DFT results

w-Al₀.₈₃Sc₀.₁₇N:Gd with Gd at 8.33% of cation sites, stress-free, single Al₃₆Sc₈Gd₄N₄₈ special quasirandom structure, collective polarization reversal through the hexagonal-BN-like intermediate by DFT-LDA => c-axis spontaneous polarization, half the polarization change on switching 115.6 μC/cm2
first intermediate in the aqueous cleavage of the Si-O bond of Si(OSi(OH)3)F2-OSi(OH)3 (a cluster model of SiO2) by HF with H3O⁺, 3 further explicit waters, etchant at 1 mol/L, its parts already together, associative path; at this point: adduct by B3LYP-D4/C-PCM => length of the Si–O bond to the leaving group 1.648 angstrom
clean arsenic-terminated silicon (001) surface, 2×1, neutral As atom on Si's site, cell cross-section 2.36 nm² parallel to the surface by HSE06-D3(BJ)//r2SCAN+rVV10 (remark: r2SCAN+rVV10 missed its lab check; its electronic state is in doubt) => ΔE_seg (L9 → L2), <0 favourable 0.11 eV, segregation energy from layer 9 to layer 3 (between dimer rows), negative if favorable 0.15 eV, energy change on moving the atom from the ninth to the third layer, beneath a dimer row -0.07 eV, energy of the atom in the fourth layer between the dimer rows relative to the ninth layer 0.09 eV, E_seg(9→4), site below a dimer row, negative = favourable -0.04 eV, E_seg(9→6), negative = favourable -0.01 eV
surface reaction AlH₃Cl(ads) + MoO₂Cl(ads) → MoHO₂Cl(ads) + AlH₂Cl(ads) on Mo(110) by harmonic transition-state theory on rev-vdW-DF2 (remark: this method missed its lab check on barriers; the barrier may be far too high, as the path may not begin at the reactant's lowest pose; the path may not begin at the reactant's pose; only an estimate, as no saddle converged) => log10 kb (s⁻¹ per site, unit coverages) at 300 °C -0.4
zinc-blende AlP in F-43m, Ge on Al's site by r²SCAN (remark: this charge state isn't settled) => closest germanium–phosphorus distance, charge state 0 2.41 angstrom, Ge dopant offset from the lattice site at q = 0 0.06 angstrom
gas-phase reaction In(NEt2)3 + H2O → In(NEt2)2(OH) + HNEt2 by transition-state theory on r2SCAN-D4//PBE0-D3(BJ) (remark: not checked against measurements; the saddle lies below the separated products; the reactants first form a complex; the barrier from the reactants' complex may be much higher) => log10 of the pseudo-first-order rate constant in s⁻¹ at 100 Pa of co-reactant and 400 °C 6.3
amorphous InGaZnO_x (In/Ga/Zn molar ratio 1/4/1), O atom (bonded to 2 Ga and 1 Zn; 3.30 Å from the defect) at an O vacancy holding one H (charge +1; as H on metal; the missing O was bonded to 3 Ga; nearest metals Ga at 1.8 Å, Ga at 2.0 Å, Ga at 2.2 Å, Ga at 3.1 Å and Zn at 3.1 Å) by HSE06 on r2SCAN geometries (remark: such values missed their lab check; a learned potential made the glass) => electric quadrupole coupling constant C_Q of the O-17 nucleus 5.67 MHz
Ru in P6₃/mmc, decohesion at a (0001) layer of silicon atoms substituting for ruthenium, Si areal density 3.95 nm⁻², i.e. 1 per 4 in-plane primitive cells, uncharged cell, interlayer spacing 2.13 Å at the cut by r2SCAN+rVV10 on r2SCAN geometries (remark: not checked against measurements) => Griffith work of fracture after relaxation (both fracture surfaces together) 5.87 J m⁻²
titanium boride (TiB₂) in P6/mmm, Mo diffusion by exchange with a vacancy, occupying the Ti lattice site, associated with a missing Ti atom by optB86b-vdW on r2SCAN geometries (remark: not checked against measurements; may not be converged with the cell's size) => solute–vacancy binding energy (positive = attractive) 0.51 eV
HF adsorbate on non-crystalline Al₂O₃ with an areal density of 7.2 OH groups per nm², associative (non-dissociative) adsorption at 0.90 nm⁻² by RPBE-D3//r2SCAN+rVV10 (remark: not checked against measurements; one small patch, and a learned potential made the glass; the surface is metastable, as it has a lower form; at best metastable, as a reacted form is lower in r2SCAN+rVV10) => E_slab+ads − E_slab − E_ads,free -0.82 eV
pair of neutral Ne and S atoms in vacuum, state: lowest found, ratio: interaction energy / unscreened nuclear repulsion energy by scalar-relativistic r2SCAN (remark: not checked against measurements) => Coulomb screening factor for atoms 0.1 Å apart 0.514, Coulomb screening factor for atoms 0.125 Å apart 0.451, Coulomb screening factor for atoms 0.15 Å apart 0.399, Coulomb screening factor for atoms 0.2 Å apart 0.315, Coulomb screening factor for atoms 0.25 Å apart 0.248, Coulomb screening factor for atoms 0.3 Å apart 0.198
gas-phase silylation reaction MoO₂F₂ + SiHCl₃ → MoO₂(SiCl₃)F + HF by PBE0-D3(BJ)//ωB97X-D3(BJ) (remark: not checked against measurements) => enthalpy barrier at 298 K with respect to the free reactants on the singlet potential energy surface 166.2 kJ mol⁻¹
C–H bond scission in adsorbed ethylcyclopentadienyl to give cyclo[C(CHCH₃)CHCHCHCH]* + H* on Ir(111) by rev-vdW-DF2 (remark: this method missed its lab check) => activation energy from the adsorbed reactant 0.42 eV
adsorbed CHCC on the Mo–Si-terminated t-MoSi₂(110) surface (t = tetragonal) by rev-vdW-DF2 => net charge of the adsorbed species by Bader analysis -1.79 e, ΔWF on adsorption, 1.25 nm² per adsorbate -0.08 eV, highest harmonic vibrational frequency of the adsorbate 3227 cm⁻¹
Si(100)-(2×1), with one OH and one H on each dimer, and every OH on the same side of the row, MoO2Cl2 adsorbed on a full inhibitor layer of (dimethylamino)trimethylsilane (bound by SiMe3(NMe2) + H* → SiC3H9* + C2H7N; 3.4 per nm²), 1.18 nm² cell by r2SCAN+rVV10 (remark: not checked against measurements) => energy of molecular adsorption, with negative values meaning bound -0.33 eV
MnCl₂ (101̄4) surface, reaction Mn(acac)2* → Mn vacancy + Mn(acac)2(g) at a top Mn atom (originally bonded to 5 Cl), simulation cell with a 1.58 nm² cross-section parallel to the surface by HSE06-D3(BJ)//r2SCAN+rVV10 (remark: not checked against measurements) => desorption energy of the volatile etch product 2.48 eV